DFT results

Sc₃Pd₁₂Sb (P4/mmm), neutral Sc monovacancy (V_Sc) (site 2 of 2), 32 atoms per supercell by vdW-DF3-opt2 => density of states within about 0.4 eV of the Fermi level 0.703 states/eV per atom
Fe₂₅Ir₂ (I4/mmm), pair arrangement: intermediate by r2SCAN => density of states within about 0.4 eV of the Fermi level 1.540 states/eV per atom
Ca₄MgAg₃ (P4/mmm) by MS-PBEl => density of states within about 0.4 eV of the Fermi level 0.709 states/eV per atom
rhombohedral Bi, substitutional Ag dopant (Ag_Bi), 1 out of 32 by PBEsol => density of states within about 0.4 eV of the Fermi level 0.366 states/eV per atom
FeB (Cmcm), Mg substituting for Fe, 1 in 12 by HSE06 => density of states within about 0.4 eV of the Fermi level 0.213 states/eV per atom, spin polarisation near the Fermi level -14.73 %, net spin moment of the cell 30.1 μB, largest spin moment on one atom 3.003 μB
BaSrZn₂ (P4/mmm), neutral antisite Sr on the Ba sublattice (Sr_Ba), 32 atoms per supercell by PBEsol => density of states within about 0.4 eV of the Fermi level 0.728 states/eV per atom
Pd₉Cu₂Zn (P4/mmm), neutral H interstitial defect (Hᵢ), 48 atoms per supercell by r²SCAN+rVV10 => density of states within about 0.4 eV of the Fermi level 0.826 states/eV per atom
LaSc2In3 (P4/mmm) by PBEsol => density of states within about 0.4 eV of the Fermi level 0.755 states/eV per atom
Ba₂Ag₃GaAl₄ (C222), Ca-for-Ba substitution (Ca_Ba), 1 out of 6 by BEEF-vdW => density of states within about 0.4 eV of the Fermi level 0.537 states/eV per atom
TiHf₂TaSe₈ (P2/m), Cl-for-Se substitution (Cl_Se) (site 2 of 4), 1 out of 16 by HISS (remark: doubtful: a reported test of magnetic order or of stability may not show what is said of it) => density of states within about 0.4 eV of the Fermi level 0.128 states/eV per atom
Mn₂TiCrTe₆ (R3), neutral Mn monovacancy (V_Mn) (next to 1 Cr and 6 Te), 30 atoms per supercell by r2SCAN => density of states within about 0.4 eV of the Fermi level 0.527 states/eV per atom, spin polarisation near the Fermi level 23.23 %, net spin moment of the cell 11.21 μB, largest spin moment on one atom 4.342 μB
Hf3Ir5B2 (P4/mbm), Pd substituting for Ir (12-fold site), 5% Pd by PBEsol => density of states within about 0.4 eV of the Fermi level 0.358 states/eV per atom